r2SCAN ΔSCF on r2SCAN+rVV10 geometries gives a surface Ru atom (bonded to 6 Al and 4 Ru, and to C of the adsorbate; 0.1 Å above the adsorbate-free surface's top heavy atom; one of 2 alike) beside reacted CF2 (split into CF (on Ru) and F (on Al)) on bare RuAl(110) (coverage 1.00 per nm²) (remark: its lab check passed, but had no case like this; other products may be lower) a XPS chemical shift of Ru 3d5/2 from the substrate component of 0.46 eV, a Ru 3d5/2 core-level shift excluding final-state screening, relative to the same line of the substrate of 0.44 eV and a relaxation contribution to the Ru 3d5/2 chemical shift with respect to the substrate peak of 0.02 eV.